DFT results

Within r2SCAN, Cu5Cd2S7 (R3m, #160) is found to have a density of states N(E) averaged over approximately EF ± 0.4 eV of 0.714 states/eV per atom.
WVO5 (C2/c, #15) was studied in TASK, where its density of states N(E) averaged over approximately EF ± 0.4 eV equals 0.393 states/eV per atom.
Mn5Ge2 (C2/c) was studied in BLYP, where its density of states N(E) averaged over approximately EF ± 0.4 eV equals 1.100 states/eV per atom, its spin polarization ratio near the Fermi energy equals -18.65 % and its maximum atom-resolved spin moment equals 3.211 μB. In experiments on Mn5Ge2 (κ), the ordered moment is 2.02 μB (for Mn, second Mn sublattice).
Within HISS, Co2RhNiMg4Sb4 (I222, #23) is found to have a density of states N(E) averaged over approximately EF ± 0.4 eV of 0.243 states/eV per atom, a spin polarization ratio near the Fermi energy of 2.99 % and a maximum atom-resolved spin moment of 1.725 μB.
Within AM05, MnCrSb2O8 (Cmmm, #65) is found to have a density of states N(E) averaged over approximately EF ± 0.4 eV of 0.220 states/eV per atom, a spin polarization ratio near the Fermi energy of 69.79 % and a maximum atom-resolved spin moment of 3.528 μB.
zeta phase Zn13Fe was studied in LDA, where its density of states N(E) averaged over approximately EF ± 0.4 eV equals 0.286 states/eV per atom.
AlPd3Mn2 (P4mm, #99) (no spin) was studied in r2SCAN, where its density of states N(E) averaged over approximately EF ± 0.4 eV equals 1.329 states/eV per atom.
Within r2SCAN, Ta5MgO12 (C2, #5) is found to have a density of states N(E) averaged over approximately EF ± 0.4 eV of 0.160 states/eV per atom.
Within r2SCAN+D3(BJ), ZrV3S3Se5 (Cm, #8) is found to have a density of states N(E) averaged over approximately EF ± 0.4 eV of 0.458 states/eV per atom, a spin polarization ratio near the Fermi energy of 77.04 % and a maximum atom-resolved spin moment of 1.383 μB.
Within LAK, Cr3Fe2Se8 (R3m, #160) is found to have a density of states N(E) averaged over approximately EF ± 0.4 eV of 0.368 states/eV per atom, a spin polarization ratio near the Fermi energy of 10.28 % and a maximum atom-resolved spin moment of 3.454 μB.
Within r2SCAN, IrSnTe4 (C2) is found to have a density of states N(E) averaged over approximately EF ± 0.4 eV of 0.400 states/eV per atom and an energy per atom referenced to the C2/m atomic arrangement of 7.314 meV atom⁻¹.
Cu3AgAl3 (R3) was studied in PBEsol, where its density of states N(E) averaged over approximately EF ± 0.4 eV equals 0.295 states/eV per atom and its total energy minus that of the P1 configuration in which 50% of pairs are unlike equals 11.15 meV atom⁻¹.
Within vdW-DF-C09, Bi2AgPd9 (P4/mmm, #123) is found to have a density of states N(E) averaged over approximately EF ± 0.4 eV of 0.657 states/eV per atom.
Within WC, RuInO3 (Pnma, #62) (on the lattice of YRuO3) is found to have a density of states N(E) averaged over approximately EF ± 0.4 eV of 0.622 states/eV per atom, a spin polarization ratio near the Fermi energy of -30.46 % and a maximum atom-resolved spin moment of 0.677 μB.
Pd9FeTi2 (P4/mmm, #123) (+4.5% shear strain between [001] and [100]) was studied in PBEsol, where its density of states N(E) averaged over approximately EF ± 0.4 eV equals 0.625 states/eV per atom, its spin polarization ratio near the Fermi energy equals -26.51 %, its maximum atom-resolved spin moment equals 3.413 μB, its ΔE vs. the undeformed cell equals 11.31 meV atom⁻¹ and its shearing stress (τ) equals 5.605 GPa.
CrPd12 (Im-3) was studied in HSE06 (remark: not the ground state), where its density of states N(E) averaged over approximately EF ± 0.4 eV equals 0.780 states/eV per atom, its spin polarization ratio near the Fermi energy equals 57.03 % and its maximum atom-resolved spin moment equals 3.260 μB.